Simulation summary

Within DFT-PBEsol, AlInNb2O8 in Cm, No. 8 is found to have a compression modulus of 172 GPa.
Within LDA (VWN), Sn3S2Se4 in P-3m1, No. 164 (biaxially strained by +3% in the (0001) plane) is found to have a calculated energy gap of 0.57 eV.
Fe9AlZn2 in P-3m1 was studied in DFT (LDA) (remark: doubtful: it includes the strain energy of another functional's geometry), where its formation energy equals 0.02 eV atom⁻¹.
HfV2C3 in P-3m1 was studied in SevenNet-l3i5 (machine-learned potential), where its formation energy equals -0.61 eV atom⁻¹.
SnPb5C4Ge2 in P1, No. 1 was studied in DFT-r2SCAN, where its cell volume per atom equals 22.0 Å³ per atom.
Ni3In2Sb in P6/mmm, No. 191 was studied in MACE-MPA-0 (machine-learned potential) (remark: without LO-TO splitting), where its top zone-centre optical mode equals 215 cm^-1.
cobalt monosilicide (CoSi) in Pnma, No. 62 (uniaxial [010] strain of +0.5%) was studied in DFT (LDA), where its electronic DOS in a window of about ±0.2 eV centered on the Fermi energy equals 0.568 states/eV per atom, its ΔE vs. the undeformed cell equals 0.092 meV per atom and its uniaxial normal stress (compression negative) equals 0.608 GPa.
BiInSb2S6 in R3m, No. 160 was studied in r2SCAN+D3(BJ), where its formation energy equals -0.48 eV atom⁻¹.
LaZr2Ir2 in I4/mmm was studied in DFT-PBEsol, where its C33 equals 181.1 GPa, its C44 equals 22.97 GPa, its ν (Hill average) equals 0.388, its polycrystalline longitudinal sound velocity equals 4.133 km/s, its isotropic aggregate VS equals 1.768 km/s and its Debye temperature (elastic) equals 211.6 K.
Within r2SCAN+rVV10, YNi3Cu2 in P6/mmm (+0.75% biaxial strain in the (0001) plane) is found to have a cell volume per atom of 13.6 Å³ per atom.
InAl3P2Sb2 in Cm was studied in DFT-HSE06, where its calculated energy gap equals 1.60 eV.
NbMoSi4 in C2/m, No. 12 (at p = 1.5 GPa) was studied in DFT-PBEsol, where its cell volume per atom equals 13.8 Å³ per atom.
HZO (HfZrO4) in Pmn21, No. 31 (uniaxial [100] strain of -1.5%) was studied in DFT-r2SCAN, where its cell length a equals 3.283 Å, its unit cell dimension b equals 5.579 Å, its unit cell dimension c equals 6.508 Å, its crystal density equals 9.296 g/cm³, its avg. NN distance rNN equals 2.145 Å and its minimum first-shell distance around Hf equals 2.118 Å.
Within DFT-r2SCAN, HfZrZnIn in P4mm, No. 99 (using the HfTiZnIn cell parameters) is found to have an avg. NN distance rNN of 2.853 Å and an average nearest-neighbor distance at the 12-coordinate Zr site of 2.972 Å.
LiCd2GaTe4 in I-42m, No. 121 was studied in DFT-r2SCAN, where its static relative permittivity equals 10.0.
Within optB86b-vdW, CdCrSn in P4/nmm, No. 129 is found to have a total magnetic moment per atom of 0.00 μB per atom.
Within AM05, In2Ga3P3S3 in Pmm2, No. 25 is found to have an average electron effective mass of 0.15 m_e.
Y4AgZn in P4/mmm, No. 123 was studied in r2SCAN+D3(BJ)+SOC, where its electronic DOS in a window of about ±0.2 eV centered on the Fermi energy equals 1.303 states/eV per atom.
CaHfF6 in Fm-3m, No. 225 was studied in DFT-HSE06, where its crystal density equals 3.580 g/cm³, its avg. NN distance rNN equals 2.026 Å and its cell length a equals 8.513 Å. Experimentally, CaHfF6 (Fm-3m) has a = 8.462 Å (ordered ReO3 type, cubic, 298 K).
TaV3Ga2C2 in P3m1, No. 156 was studied in WC, where its calculated energy gap equals 0.00 eV.
MnAlSn in Pnma, No. 62 was studied in DFT-HSE06, where its calculated smallest direct gap equals 1.909 eV.
Within r2SCAN+D3(BJ)+SOC, Ta3Ru2In3 in P-62m, No. 189 is found to have an electronic DOS in a window of about ±0.2 eV centered on the Fermi energy of 0.396 states/eV per atom.
Within HSE06+D3(BJ), In3GaTe2SeS in Cm, No. 8 is found to have a lowest zone-centre optic mode frequency (negative when imaginary) of 40.12 cm^-1.
Within r2SCAN+SOC, rubidium hexachloroplumbate (Rb2PbCl6) in Fm-3m, No. 225 is found to have a formation energy of -1.54 eV atom⁻¹. When it is measured, the formation enthalpy is -1293 kJ/mol (single crystal, 298 K).
Within DFT-HSE06, CsAlSi in P-6m2, No. 187 is found to have a formation energy of -0.01 eV atom⁻¹.
Within rSCAN, Ni3Sn-type MoRh3 (remark: doubtful: it includes the strain energy of another functional's geometry) is found to have a formation energy of -0.26 eV atom⁻¹.
Within DFT-r2SCAN, Ir4NiSi2 in R-3m, No. 166 (biaxially strained by +4.5% in the (0001) plane) (remark: without LO-TO splitting) is found to have a top zone-centre optical mode of 404 cm^-1.
Within PET-OMat-S (machine-learned potential), Cd2OTe in I-42d (+3% biaxial strain in the (001) plane) is found to have a ΔE vs. the undeformed cell of 3.588 meV per atom and an average in-plane normal stress (+ tensile, − compressive) of 0.813 GPa.
Within DFT-HSE06, Cs2Na2HgP2 in R-3m, No. 166 is found to have a formation energy of -0.35 eV atom⁻¹.
Within DFT-PBEsol, Y4ZrAl5 in P4/mmm, No. 123 is found to have a lowest zone-centre optic mode frequency (negative when imaginary) of 71.81 cm^-1.
Within HSEsol, NiSnF6 in R-3, No. 148 is found to have a calculated energy gap of 5.22 eV.
MgLa2 in P4/mmm was studied in DFT-PBEsol, where its out-of-plane (c-axis) ρλ product equals 23.22 10⁻¹⁶ Ω m².